Within HSE06 on r²SCAN geometries, an Al atom dissolved interstitially in amorphous Zn2SiO4 (charge state +3, EF at midgap, averaged over the lowest-energy site of each cell) (remark: not checked against measurements; a learned potential made the glass) is found to have a solution energy relative to a free aluminum atom of -9.51 eV.

Within r²SCAN+rVV10 on rescaled r²SCAN geometries, the V_Ti–S complex in orthorhombic TiSi2 (titanium disilicide) [Fddd] (4 Ti and 6 Si neighbouring S, after migration of one Si from its own sublattice to that of Ti, energy to create the vacancy included, S supplied by H2S liberating H2, Ti removed to a pure Ti reservoir) (remark: not checked against measurements) is found to have an E_sol (no ZPE) of 4.25 eV and a zero-point-corrected dissolution energy (zero-point term from r²SCAN) of 4.16 eV.

Within r²SCAN on rescaled RPBE geometries, the bound vacancy–hydrogen pair in cubic Fe (iron) [Im-3m] (FM state, H 5-fold coordinated to Fe, vacancy formation energy included, H chemical potential from H2(g)) (remark: not checked against measurements; this functional tends to overestimate metals' moments) is found to have an E_sol (no ZPE) of 1.68 eV and a ZPE-corrected solution energy (ZPE from RPBE) of 1.68 eV.

Within PBE0-D3(BJ) on r²SCAN+rVV10 geometries, one CO2 molecule in a-C:H with 36 at.% H (modeled as C96H54) (lowest-energy interstitial site of one cell, centre 2.05 Å from the nearest pristine host atom, shortest contact with the host O···H 2.27 Å) (remark: not checked against measurements; the glass is a bond-switching model; for the intact gas, which may also react with the glass) is found to have a binding energy of the dissolved species in the host (free gas as zero, negative if bound) of 0.23 eV.

Within PBEsol on rescaled r²SCAN geometries, the bound vacancy–phosphorus pair in cubic Rh (rhodium) [Fm-3m] (vacancy creation plus P insertion beside 12 Rh, PH3 dissociating to supply P and give off H2) (remark: not checked against measurements; it has a very soft mode at the vacancy, so its vibrations are rough) is found to have a zero-point-corrected dissolution energy (zero-point term from r²SCAN) of -0.69 eV.

Within PBEsol on r²SCAN geometries, an extra Ru atom in amorphous Si3N4 (charge +1, Fermi level at mid-gap, mean over cells' lowest sites) (remark: not checked against measurements; a learned potential made the glass; the guest binds to a flaw of the glass in some cells) is found to have a formation energy in the Ru-rich limit (bulk Ru reference) of 2.74 eV and a solution energy relative to a free ruthenium atom of -5.03 eV.

Interstitial Ni in WSi2 [I4/mmm] was studied in optB86b-vdW on r²SCAN geometries (remark: not checked against measurements; may not be converged with the cell's size), where its Ni defect formation energy (reference: elemental bulk Ni) equals 1.63 eV.

Within PBEsol on r²SCAN geometries, an Zn atom dissolved interstitially in amorphous LaAlO3 (charge state +1, EF at midgap, averaged over the lowest-energy site of each cell) (remark: not checked against measurements; a learned potential made the glass) is found to have a formation energy in the Zn-rich limit (bulk Zn reference) of 1.25 eV and a solution energy relative to a free zinc atom of -0.33 eV.

S in an interstitial position (S(i)) in tetragonal CuAl2 (copper dialuminide) [I4/mcm] (ground-state configuration, S adjacent to 4 Al, S2 gas as the S reservoir) was studied in RPBE on rescaled r²SCAN geometries (remark: not checked against measurements), where its E_sol (no ZPE) equals -0.05 eV and its zero-point-corrected dissolution energy (zero-point term from r²SCAN) equals -0.02 eV.

Co in an interstitial position (Co(i)) in trigonal Ta2N (ditantalum nitride) [P-31m] was studied in RPBE on r²SCAN geometries (remark: not checked against measurements), where its Co defect formation energy (reference: elemental bulk Co) equals 3.54 eV.

Within RPBE on rescaled r²SCAN geometries, P in an interstitial position (P(i)) in cubic W (tungsten) [Im-3m] (minimum-energy position, CN = 6 (P–W), via dissociation of PH3 into dissolved P and free H2) (remark: not checked against measurements) is found to have an E_sol (no ZPE) of 5.59 eV and a zero-point-corrected dissolution energy (zero-point term from r²SCAN) of 5.46 eV.

Si on the Ti site (Si(Ti)) in cubic TiC (titanium carbide) [Fm-3m] was studied in optB86b-vdW on r²SCAN geometries (remark: not checked against measurements), where its solution energy of Si relative to bulk Si and bulk Ti equals 4.32 eV.